Simulation summary

Compound & Space group & Functional & Result \\
\hline
Ag2BaO3 & #59 & r²SCAN & optical reflectivity R at 450 nm 34 %; optical reflectivity R at 550 nm 43 %; optical reflectivity R at 633 nm 42 %; optical reflectivity R at 650 nm 42 % \\
SnGa2Mg & #123 & r²SCAN & ΔEf 0.0 eV per atom \\